Task: estimate the r2SCAN result for La$_{5}$Si$_{3}$C (P6$_{3}$/mcm, #193).
Answer: absorption of a small sphere in water (400 to 700 nm) 15 μm²/μm³ and absorption of a small sphere in water (700 to 1350 nm) 5.9 μm²/μm³